[ωB97M-V//ωB97X-D3(BJ)] gas-phase electron-impact dissociative ionization e + Ge(O)H → GeH⁺ + O + 2e (remark: not checked against measurements): thermodynamic energy threshold E_thr at 0 K = 12.11 eV
[LAK ΔSCF on r2SCAN geometries] a-InZnO (In:Zn = 1:5), O atom (neighbours Zn at 1.93 Å (which has 5 O), Zn at 1.94 Å (3 O), Zn at 2.03 Å (5 O), In at 2.17 Å (6 O); 3.0 Å from the defect) at an O vacancy holding one H (charge -1; as H on metal; the missing O was bonded to 4 Zn; nearest metals Zn at 1.8 Å, Zn at 1.9 Å, Zn at 2.4 Å, Zn at 2.6 Å and Zn at 3.2 Å) (remark: not checked against measurements; a learned potential made the glass; it may ionize in a larger cell; metals trap two of the electrons, and in HSE06 such forms are almost never as stable as charge +1; without the cell's charged background, about 0.2 eV higher per unit of positive charge): O 1s core-level shift (CLS) from the mean O binding energy in the pristine film = -0.53 eV
[HISS] corundum (Al2O3), Al vacancy (VAl), spin-polarized, total moment 2 μB at charge state -1 and 1 μB at charge state -2, not the lowest-energy structure but a metastable one at charge state -1: ΔQ in the one-dimensional configuration coordinate diagram (-1/-2) = 1.61 amu^½ Å, ΔR_max between charge states -1 and -2 = 0.19 Å
[HISS] O3≡Ge• dangling bond near the GeO2/Ge(111) interface, 5.9 Å into the amorphous GeO2 from interface 2, total charge 0, reaction: Ge• + H2 → Ge-H + H (remark: one path at one site in one model; not checked against measurements): forward energy barrier = 1.01 eV, reverse barrier = 0.17 eV, reaction energy, ΔE = 0.85 eV
[DFT-PBEsol] α-Ge, complex of substitutional P and substitutional N (PGe–NGe), at the measured lattice, charge 0, C3v symmetry, local vibrational mode: the 3rd highest of 3: harmonic frequency calculated in the 64-atom host supercell with one k-point = 295 1/cm
[DFT-r2SCAN] P63mc 4H-SiC with 2.78% Sn occupancy of the C sublattice (1.3×10²¹ cm⁻³), periodic array of neutral dopants, site beside 4 Si (hexagonal), at the undoped r2SCAN lattice, site symmetry 3m (remark: not checked against measurements; another form is close in energy, and other methods may prefer it): mean bond distance between the tin atom and its first neighbours = 2.264 Å, shortest distance from Sn to an atom in its first coordination shell = 2.258 Å, maximum nearest-neighbor (NN) distance d_max of Sn = 2.280 Å, shift of Sn away from its nominal lattice site = 0.02 Å, average bond length of the replaced host atom before doping = 1.886 Å, average linear lattice strain if the cell were allowed to relax = 1.091 %
[PBEsol (partly with r2SCAN force constants) + T-matrix] zinc-blende GeSi [F-43m], W on Si's site, ordered model, neutral, 2 unpaired electrons (remark: not checked against measurements; leaves out scattering by the defect's spin or reorientation; from a small supercell, whose images affect the defect strongly; the real, disordered material conducts heat much less well): frequency of resonant phonon scattering = 1.7 THz
[r2SCAN-D4//PBE0-D3(BJ)] gas-phase reaction AsH2(OSiMe3) → AsH + SiMe3(OH) (remark: not checked against measurements): ΔH_rxn at 298 K = 132.5 kJ/mol